Simulation summary

Calculations on thermal ALD of NiAl on Al-terminated NiAl(100) from Ni(EtCp)2, then Al(CH3)2Cl, then H2 (doses: 10 Pa for 2 s then 100 Pa for 10 s then 100 Pa for 10 s, with 5 s purges) with a mean-field microkinetic model on optB88-vdW//rev-vdW-DF2 (worse than guessing on published processes) (remark: this model missed its lab check; the model has no sink for the precursor's carbon, so any that stays limits growth; no growth of NiAl, with solid C favoured; that may be false, as this functional puts deposition too far uphill) yield a net growth per cycle (GPC) of Al at 200 °C of 0.00 atoms/nm² and a net growth per cycle (GPC) of Ni at 200 °C of 0.00 atoms/nm².